According to r2SCAN+D4, LaBrI2 (110) (P2_1/m, no. 11) (11.6 Å thin film) has an ionization energy of 6.66 eV.

At the HISS level, Cs2IrOCl5 (001) (Cmcm, no. 63) (8.6 Å thin film) shows an ionization energy of 7.87 eV.

According to SOGGA, Ge substituting for As in a sheet of AsP (6.25% Ge) has an ionization energy of 5.28 eV.

According to PBEsol, a (100)-oriented film of magnesium tin nitride (~9 Å thick ({10-10} of the parent hexagonal lattice)) has an ionization energy of 4.81 eV.

At the r2SCAN level, matlockite-type gadolinium oxychloride (100) (7.8 Å thin film) shows an ionization energy of 6.15 eV.

According to r2SCAN, ordered K2Mg0.5Cd0.5Sn (11-20) (P-6m2, no. 187) (10.4 Å thin film) has an ionization energy of 2.83 eV.

At the r2SCAN level, PbB2Se4 (100) (I422, no. 97) (7.4 Å thin film) shows an ionization energy of 5.78 eV.

According to PBEsol, CaBiO2Cl (001) (P2_1/m, no. 11) (14.9 Å thin film) has an ionization energy of 4.80 eV.

At the r2SCAN+D3(BJ) level, La2AuP2O (110) (C2/m, no. 12) (8.0 Å thin film) shows an ionization energy of 3.04 eV.

At the mBEEF level, Ga3NP2 (010) (Imm2, no. 44) (21.9 Å thin film) shows an ionization energy of 5.79 eV.

At the r2SCAN level, Sr2BeP2 (100) (Cmc2_1, no. 36) (7.9 Å thin film) shows an ionization energy of 3.96 eV.

At the PBEsol level, ordered Rb0.5K0.5BiO2 (100) (C2, no. 5) (9.8 Å thin film) shows an ionization energy of 5.20 eV.

At the HSE12s level, LaSeO3F (010) (P2_1/m, no. 11) (7.4 Å thin film) (remark: doubtful: the cells may differ in a second way, such as a distortion that only some of them made, so their differences needn't come from the stated change) shows an ionization energy of 7.54 eV.

At the r2SCAN level, a free-standing 2D crystal of Cu2MoSe4 (I-42m, no. 121) (3L) shows an ionization energy of 5.46 eV.

According to r2SCAN, MgInVCl6 (11-20) (P312, no. 149) (12.6 Å thin film) has an ionization energy of 6.29 eV.

According to HSE06@PBE, a free-standing 2D crystal of berndtite (tin(IV) sulfide) (P-3m1, no. 164) (2L) has an ionization energy of 7.32 eV. Measurements on SnS2 (P-3m1) find an ionisation energy of 6.44 eV (single crystal, 300 K, slight surface contamination, possible band bending, XPS).

At the PBEsol level, the (11-20) surface of ScTaN2 (P63/mmc) (6.1 Å film) shows an ionization energy of 3.53 eV.

At the HISS level, Pb4SnSe2Te3 (010) (C2/m, no. 12) (4.4 Å thin film) shows an ionization energy of 5.30 eV.

At the LDA level, a (101) film of PtTe (about 14 Å thick, with S for the outermost Te) shows an ionization energy of 5.64 eV.

According to LDA, rock-salt lithium iodide (110) (6.3 Å thin film) has an ionization energy of 5.72 eV. In the lab, LiI (Fm-3m) shows an ionisation energy of 7.3 eV (photoemission threshold).

According to HISS+SOC, a free-standing 2D crystal of ordered Sn0.8Ge0.2SSe (Cm, no. 8) (2L) (remark: doubtful) has an ionization energy of 7.00 eV.

According to r2SCAN, LiBaP (11-20) (P6_3/mmc, no. 194) (11.2 Å thin film) has an ionization energy of 3.07 eV.

At the PBEsol level, the (100) surface of Ge2STe (P21/m) (17.3 Å film) shows an ionization energy of 4.41 eV.

According to HSE06, the (010) surface of Ba5Bi2O2 (C2/m) (11.1 Å film) has an ionization energy of 2.44 eV.

At the HISS level, LiCrSe2 (11-20) (R-3m, no. 166) (14.6 Å thin film) shows an ionization energy of 5.69 eV.

According to N12-SX, an iodine-for-bromine substitution (I_{Br}) (next to 2 Lu) in a sheet of LuScS2Br2 (substituted fraction x = 1/12) (remark: doubtful) has an ionization energy of 7.27 eV.

According to vdW-DF-C09, ordered Cs0.5Rb0.5SbS2 (100) (C2, no. 5) (11.8 Å thin film) has an ionization energy of 4.35 eV.

At the r2SCAN level, the (001) surface of InNbO4 (P2/c) (10.3 Å film) shows an ionization energy of 7.03 eV.

At the rVV10 level, a free-standing 2D crystal of ordered W0.25Mo0.75SeTe (Cm, no. 8) (3L) (remark: doubtful) shows an ionization energy of 5.53 eV.

At the PBEsol level, a (010)-oriented film of Rb2AgNbS4 (around 14 angstroms thick, outermost sulfur swapped out for selenium) shows an ionization energy of 4.84 eV.

At the HSE06 level, the (100) surface of Sr3SiO (Pnma) (3.5 Å film) shows an ionization energy of 2.65 eV.

At the r2SCAN level, stannite CuZn2InS4 (100) (8.1 Å thin film) shows an ionization energy of 5.17 eV.